Calculated properties

Ti at the Σ9 (221)[1-10] symmetric tilt grain boundary in fcc Rh, substituting for Rh 3.6 Å from the boundary plane, one solute atom per 0.87 nm² by DFT-r2SCAN (remark: this method missed its lab check) -> segregation energy ΔE_seg from a bulk Rh substitutional site (negative if bound) -0.18 eV